{"compound": "triclinic Ag4In2B2PSe7", "space_group": "P1, No. 1", "system": "dopants on nearby sites", "method": "HSE", "computed widest gap near the Fermi level [eV]": 1.270, "computed gap between filled and empty levels [eV]": 0.000}
{"compound": "rhombohedral Na2TiTeO6(11-20) surface", "space_group": "R-3, No. 148", "system": "5.4 Å thin film", "method": "GGA-PBEsol", "ionization potential [eV]": 6.04}
{"compound": "NiAs-type ScTe", "system": "tungsten incorporated on the scandium sublattice, 1 out of 24", "method": "vdW-DF-cx", "remark": "doubtful: it includes the strain energy of another functional's geometry", "substitution energy [eV]": 4.63}
{"compound": "orthorhombic VMnIrNi", "space_group": "Pmmm, No. 47", "system": "neutral nickel monovacancy, vs. pure elements, 32 atoms/cell", "method": "r2SCAN+rVV10", "remark": "doubtful", "defect formation energy [eV]": 2.37}
{"compound": "trigonal NbGe2", "space_group": "P3212, No. 153", "system": "manganese incorporated on the niobium sublattice, 1 out of 9", "method": "r²SCAN", "remark": "doubtful", "substitution energy [eV]": 1.65}
{"compound": "tetragonal AgBGeO4(100) surface", "space_group": "I-4, No. 82", "system": "9.7 Å thin film", "method": "LAK", "ionization potential [eV]": 5.56}
{"compound": "cubic Ba2CePtO6", "space_group": "Fm-3m, No. 225", "system": "potassium incorporated on the barium sublattice, 1 out of 6", "method": "r²SCAN", "lattice constant a [Å]": 8.417, "mean distance from the doped site to its 12 nearest neighbours [Å]": 3.010, "change in volume per atom [%]": -0.726}
{"compound": "rhombohedral Mg2Sc2Ag3(0001) surface", "space_group": "R-3m, No. 166", "system": "21.3 Å thin film", "method": "OFR2", "work function [eV]": 3.67}